Calculated properties

According to ωB97M-V//ωB97X-D3(BJ), gaseous MnCp(CO)(NCMe)⁺ (sextet, cation of: (acetonitrile)(carbonyl)(cyclopentadienyl)manganese) (remark: a ground state's spin is unsure) has an electronic energy of the quartet relative to the sextet of 0.25 eV.